DFT results

r²SCAN+rVV10 predicts that amorphous NbTiZrOx (Nb:Ti:Zr = 35:35:30) (remark: a learned potential made the glass; this method failed its lab check; its conductivities tend to be low) has a κAF(600 K) of 1.13 W m-1 K-1.